KAgF4 in I4/mcm, neutral Ag interstitial, 24-atom cell, from the pure elements by PBEsol → formation energy 0.51 eV